DFT results

Y2Co2In in C2/c, no. 15; DFT-PBEsol; VRH Poisson's ratio 0.327; polycrystalline longitudinal elastic wave velocity vl 4.532 km s⁻¹; isotropic aggregate VS 2.298 km s⁻¹; θD from elastic constants 286.7 K